Crystal  System  Functional  Remark  Result
amorphous SiO2 surface at a coverage of 4.1 OH per nm²  C atom (in a molecule with no bond to the surface; bonded to 4 C) of intact adsorbed tBuCOOH, adsorbate coverage of 0.69 per nm²  r2SCAN ΔSCF on r2SCAN+rVV10 geometries  not checked against measurements; one small patch, and a learned potential made the glass; the surface is metastable, as it has a lower form  core-level C 1s binding-energy shift (relative to C bonded to 4 C in gaseous tBuCOOH) -0.33 eV; initial-state part of the C 1s shift (relative to C bonded to 4 C in gaseous tBuCOOH) 0.36 eV; final-state (screening) part of the C 1s shift (relative to C bonded to 4 C in gaseous tBuCOOH) -0.69 eV
Ru(0001), with a quarter layer of O in hcp hollows (2×2)  C atom (bonded to H and 2 C, and to Ru of the surface) of intact adsorbed Pt(MeCp)Me3, coverage 0.99 per nm²  RPBE ΔSCF on r2SCAN+rVV10 geometries  not checked against measurements; partly dissociated, with a bond stretched by over 18%  core-level C 1s binding-energy shift (relative to C bonded to H, 2 C and Pt in gaseous Pt(MeCp)Me3, 1.41, 1.43 and 2.33 Å from its heavy neighbours, after adding the adsorbate-free surface's work function) -1.71 eV